We ran LC-ωPBE + transition-state theory with a kT/h prefactor on Si dangling bond with mixed Ge/O/Si backbonding near the interface of a HfO2/SiO2 stack on Si0.5Ge0.5(001) pseudomorphic to Si (0.4 Å into the Si0.5Ge0.5 from interface 4, the lower (001) face of Si0.5Ge0.5 against SiO2, total charge 0, reaction: among the atoms of Si• + HF, a step that breaks Hf-F and forms Si-F) (remark: one path at one site in one model; a more direct path may be much lower; the reactants have a lower arrangement; not checked against measurements) and found that its log₁₀(kf / s⁻¹) at 125 °C is -9.9 and its log₁₀(kf / s⁻¹) at 400 °C is -0.3.

When a Ga dangling bond back-bonded to three N atoms near the interface of SiO2 on the polar faces of GaN (0.7 Å into the GaN from interface 1, the Ga face, (0001), of GaN against SiO2, total charge 0, reaction: among the atoms of Ga-Cl + H2O, a step that breaks Ga-O, Ga-O and Ga-Cl and forms Ga-Cl, Ga-O and Ga-O) is calculated with r2SCAN + transition-state theory with a kT/h prefactor (remark: one path at one site in one model; a more direct path may be much lower; not checked against measurements), the log₁₀(kf / s⁻¹) at 125 °C is -3.9, the log₁₀(kf / s⁻¹) at 400 °C is 3.2, the common logarithm of the reverse rate per second at 125 °C is -8.6 and the common logarithm of the reverse rate per second at 400 °C is 0.4.